Computed values

Q: What does transition-state theory on HSE06-D3(BJ)//r²SCAN+rVV10 give for the reaction O-[C3H9Si]* + Ru(EtCp)(NC4H4) → O-Ru(NC4H4)* + [C3H9Si]EtCp (Ru(EtCp)(NC4H4) = (ethylcyclopentadienyl)(pyrrolyl)ruthenium) at a full inhibitor layer of (dimethylamino)trimethylsilane (bound by SiMe3(NMe2) + H* → SiC3H9* + C2H7N; 2.8 per nm²) on amorphous SiO2 with 4.1 OH per 100 Å² of surface (1.45 nm² cell, gas at 10 Pa) (remark: not checked against measurements; from a constrained structure, not a true saddle; one patch of a glass that a learned potential made; the final products' energy is unknown; the slab has a lower form; with estimated vibrations)?
A: The log10 of the net rate per site in s⁻¹, ignoring competing reactions (150 °C) is -52.2, the log10 of the net rate per site in s⁻¹, ignoring competing reactions (250 °C) is -42.6 and the log10 of the net rate per site in s⁻¹, ignoring competing reactions (350 °C) is -36.1.

Q: What does transition-state theory on optB88-vdW//r²SCAN+rVV10 give for the reaction C11H19O2* + H2O → Hthd + OH* at a full inhibitor layer of 2,2,6,6-tetramethyl-3,5-heptanedione (enol) (bound by Hthd + OH* → C11H19O2* + H2O; 1.7 per nm²) on amorphous HfO2 with 6.7 OH per 100 Å² of surface (1.19 nm² cell, gas at 10 Pa) (remark: r2SCAN+rVV10 missed its lab check on layers' densities and losses; crowded by its periodic images; one patch of a glass that a learned potential made)?
A: The log10 of the net rate per site in s⁻¹, ignoring competing reactions (150 °C) is -9.8, the log10 of the net rate per site in s⁻¹, ignoring competing reactions (250 °C) is -7.3, the log10 of the net rate per site in s⁻¹, ignoring competing reactions (350 °C) is -6.0 and the log10 of the net rate per site in s⁻¹, ignoring competing reactions (450 °C) is -5.0.

Task: estimate the transition-state theory on rev-vdW-DF2//r²SCAN+rVV10 result for the reaction Hf(MeCp)2Me(OMe) → Hf(MeCp)2(OMe)* + Me* (Hf(MeCp)2Me(OMe) = methoxo(methyl)bis(methylcyclopentadienyl)hafnium) at a full inhibitor layer of butanethiol (bound by BuSH → C4H9S* + ½ H2; 6.1 per nm²) on bare W(110) slab (1.48 nm² cell, gas at 10 Pa) (remark: not checked against measurements; from a constrained structure, not a true saddle; the final products' energy is unknown; with estimated vibrations).
Answer: log10 of the net rate per site in s⁻¹, ignoring competing reactions (150 °C) -92.1, log10 of the net rate per site in s⁻¹, ignoring competing reactions (250 °C) -75.5 and log10 of the net rate per site in s⁻¹, ignoring competing reactions (350 °C) -64.2

Task: estimate the transition-state theory on optB88-vdW//r²SCAN+rVV10 result for the reaction [C6H9]* + RuO4 → [C6H9]O2RuO2* at a full inhibitor layer of 1-hexyne (bound by BuCCH → C6H9* + ½ H2; 5.6 per nm²) on pristine (100) surface of TiN (1.78 nm² cell, gas at 10 Pa) (remark: not checked against measurements; from a constrained structure, not a true saddle; its electronic state is in doubt; other bonds change too; the adsorbed precursor is ionized, so this holds only at about one per cell; the rate leaves out the wait in a deeper state, so may be far too fast; the top may be a constrained point on the way into the layer; with estimated vibrations).
Answer: log10 of the net rate per site in s⁻¹, ignoring competing reactions (150 °C) 4.3, log10 of the net rate per site in s⁻¹, ignoring competing reactions (250 °C) 4.2 and log10 of the net rate per site in s⁻¹, ignoring competing reactions (350 °C) 3.9

Task: estimate the transition-state theory on r²SCAN+rVV10 result for the reaction Ru(chd)(CO)3 → Ru(chd)(CO)2* + CO* (Ru(chd)(CO)3 = tricarbonyl(1,3-cyclohexadiene)ruthenium) at a full inhibitor layer of aniline (bound by aniline → C6H6N* + ½ H2; 5.4 per nm²), less one molecule per cell, on bare Cu(111) slab (1.48 nm² cell, gas at 10 Pa) (remark: not checked against measurements; from a constrained structure, not a true saddle; the final products' energy is unknown; with estimated vibrations).
Answer: log10 of the net rate per site in s⁻¹, ignoring competing reactions (150 °C) -33.3, log10 of the net rate per site in s⁻¹, ignoring competing reactions (250 °C) -27.3 and log10 of the net rate per site in s⁻¹, ignoring competing reactions (350 °C) -23.1

Q: What does transition-state theory on r²SCAN+rVV10 give for the reaction RuO4 → RuO4* (between the inhibitors) at a full inhibitor layer of 1-hexyne (bound by BuCCH → C6H9* + ½ H2; 6.3 per nm²), less one molecule per cell, on bare Ru(0001) slab (1.57 nm² cell, gas at 10 Pa) (remark: not checked against measurements; from a constrained structure, not a true saddle; the adsorbed precursor is ionized, so this holds only at about one per cell; the top may be a constrained point on the way into the layer; with estimated vibrations)?
A: The log10 of the net rate per site in s⁻¹, ignoring competing reactions (150 °C) is 4.3, the log10 of the net rate per site in s⁻¹, ignoring competing reactions (250 °C) is 4.2 and the log10 of the net rate per site in s⁻¹, ignoring competing reactions (350 °C) is 4.1.